diantimony tritelluride, Sb PKA, tetradymite structure, bonded to 6 Te, 140-atom cell at 0 K, at r2SCAN+rVV10's lattice, kicked about 3° off [0001], 53° from pointing at a bonded neighbour, on a line that passes 2.2 Å from the Te atom 4.8 Å ahead, one trajectory after a recoil of 4.38 eV | r²SCAN molecular dynamics (remark: an atom ends near the limit at which its site counts as vacant) | number of vacant Sb sites left 1 | number of vacant Te sites left 0.00